| crystal | system | theory | remark | result |
|---|---|---|---|---|
| Si(001)-(2×1)-Cl surface, one Ge atom located just below the surface reaction site | reaction H(g) + Cl* → HCl(g) (abstraction by a radical) at a surface Si atom, 2.36 nm² cell | rev-vdW-DF2//r2SCAN+rVV10 | r2SCAN+rVV10 missed its lab check on barriers | activation barrier (from the adsorbed state) 0.13 eV; transition-state energy (relative to the separated reactants) 0.08 eV; reverse barrier (from the adsorbed products) 0.77 eV; overall barrier (largest rise from any state to a later one, desorption included) 0.21 eV |
| otherwise H-covered Si(001)-2×1 | reaction Si3H8(g) → Si3H7* + H* (dissociative adsorption) at the two atoms of one dimer (bare Si and bare Si), 2.36 nm² cell | r2SCAN+rVV10 | this method missed its lab check on barriers | activation barrier (from the adsorbed state) 0.09 eV; transition-state energy (relative to the separated reactants) -0.53 eV; reverse barrier 2.13 eV; overall barrier (largest rise from any state to a later one) 0.09 eV |
| amorphous SiO2 with 4.1×10¹⁴ OH/cm² | reaction O-H* + SiCl4 → O-SiCl3* + HCl, 1.45 nm² cell | r2SCAN+rVV10 | this method missed its lab check on barriers; one patch of a glass that a learned potential made; the adsorbed and transition states count from slightly different forms of the surface; the slab has a lower form | activation barrier (from the adsorbed state) 1.10 eV |
| amorphous Si3N4 with 4.3 NH2 and 4.3 NH per nm² | reaction [C5H7O2]* + Ru(EtCp)(dmpd) → dmpd* + [C5H7O2]Ru(EtCp) (Ru(EtCp)(dmpd) = (2,4-dimethylpentadienyl)(ethylcyclopentadienyl)ruthenium) at a full inhibitor layer of acetylacetone (enol) (bound by Hacac + NH2* → C5H7O2* + NH3; 3.4 per nm²), less one molecule per cell,, 1.16 nm² cell | rev-vdW-DF2//r2SCAN+rVV10 | not checked against measurements; crowded by its periodic images; from a constrained structure, not a true saddle; its edge-sharing tetrahedra may be unusually reactive; one patch of a glass that a learned potential made; the slab has a lower form | activation barrier (from the adsorbed state) 7.08 eV |